DFT results

* first intermediate in the aqueous cleavage of the Si-Ge bond of Si(OH)2-Ge on an edge of a ten-atom cage cut from silicon and capped with H, as on a (100) face, with Si elsewhere (a cluster model of SiGe) by OH⁻, 3 further explicit waters, etchant at 1 mol/L, associative path; at this point: adduct: ωB97M-V/SMD//B3LYP-D4 Si-Ge Wiberg bond order (bond to the leaving group) 0.61, intrinsic atomic orbital charge on the central Si 1.31 e, intrinsic atomic orbital charge on the leaving Ge -0.27 e
* the second transition state in the aqueous oxidation of the Si-Ge bond of Si(GeH3)(OH)2-GeH3 (a cluster model of SiGe) by HO2⁻, 6 further explicit waters, etchant at 1 mol/L, multistep oxidation; at this point: Ge-O forms, Si-Ge breaks, O-O breaks and H transfer: ωB97M-V/SMD//B3LYP-D4 Si-Ge Wiberg bond order (bond to the leaving group) 0.61, intrinsic atomic orbital charge on the central Si 1.32 e, intrinsic atomic orbital charge on the leaving Ge 0.11 e
* first saddle point for oxidation of the Si-Ge bond of Si(GeH3)(OH)2-GeH3, a cluster model of SiGe, by the HO2⁻ anion in water, 1 further explicit water, etchant at 1 mol/L, multistep oxidation; at this point: Si-O forms: ωB97M-V/SMD//B3LYP-D4 Si-Ge Wiberg bond order (bond to the leaving group) 0.87, intrinsic atomic orbital charge on the central Si 1.20 e, intrinsic atomic orbital charge on the leaving Ge 0.13 e, Si-O Wiberg bond order (forming bond) 0.20
* TS2 (aqueous Si–Ge cleavage by HF2⁻, Si(OH)3-Ge(SiH3)3 cluster model of SiGe), 3 further explicit waters, etchant at 1 mol/L, associative path; at this point: Si-Ge breaks: ωB97M-V/SMD//B3LYP-D4 Si-Ge Wiberg bond order (bond to the leaving group) 0.36, intrinsic atomic orbital charge on the central Si 1.85 e, intrinsic atomic orbital charge on the leaving Ge -0.58 e